First-principles data

formula & symmetry & system & method & substitution energy [eV] \\
\hline
AgInTe2 & I-42d & Pb substituting for In, 1 in 8 & r2SCAN+rVV10 & 1.04 \\
Zr$_2$N$_2$Se & #194 & P$_{N}$ defect, 1/16 substitution & r2SCAN+D3(BJ)-ATM & 4.07 \\